Calculated properties

At the MACE-MPA-0 (machine-learned potential) level, WPt2Si3 in Pmc2_1 shows a G_VRH of 85.08 GPa, an E_VRH of 226.3 GPa, a max. Γ phonon freq. (computed cell) of 364.9 cm-1, a VRH Poisson's ratio of 0.330, a longitudinal wave speed c_L in a polycrystal of 5.214 km/s and a polycrystalline transverse sound velocity of 2.627 km/s.

At the EAM (force field) level, Ti3MoAl2 in P-3m1 shows a G_VRH of 30.71 GPa, an E_VRH of 83.86 GPa, a C11 of 165.7 GPa, a C12 of 79.59 GPa, a C13 of 64.54 GPa and a C33 of 184.6 GPa.